crystal & case & functional & remark & result \\
\hline
V_O near the interfaces of a HfO2/SiO2 bilayer on Si(001) & 2.3 Å into the amorphous SiO2 from interface 3, the second interface of SiO2 with HfO2, at a site bonded to 2 Si & TASK & one site in one model; one charge is only metastable; not converged with the cell's size; the same calculation in HSE06 missed its lab check & transition level above valence band of Si (+1/0) -1.51 eV \\
SiO2 on (001)-oriented Si (structure model 3) & Si dangling bond (backed by three Si, a centre of the Pb family) with added O near the interface, 0.9 Å into the Si from interface 1 & r2SCAN meta-GGA & one site in one model; one charge is only metastable; a lower structure may be missing; the passivant also bonds to other atoms; includes a wider rearrangement of the stack; its rebonding leaves an atom further out short of a bond; the same calculation in HSE06 missed its lab check & transition level above valence band of Si (0/-1) 0.92 eV \\